Calculated properties

Crystal; System; Functional; Remark; Result
the reaction Si2H6* + I* → SiH3SiH2* + HI* on Mo/Si-terminated tetragonal MoSi2(110); -; harmonic transition-state theory on RPBE//rev-vdW-DF2; an adsorbate has partly split; "log10 of the forward rate constant in s⁻¹ (200 °C, per site at unit coverages) 1.1; log10 of the forward rate constant in s⁻¹ (300 °C, per site at unit coverages) 3.2; log10 of the forward rate constant in s⁻¹ (400 °C, per site at unit coverages) 4.7; log10 of the backward rate constant in s⁻¹ (300 °C, per site at unit coverages) 10.9"
amorphous Ga-Zn oxide (Ga:Zn = 5:1); "Ga atom (neighbours O at 1.82, 1.85, 1.87 and 1.89 Å; nearest metal Ga at 2.90 Å), defect-free, quenched sample 3"; HSE06 ΔSCF on r²SCAN geometries; "not checked against measurements; a learned potential made the glass"; core-level Ga 2p binding-energy shift (relative to its element's mean in the defect-free film) 0.43 eV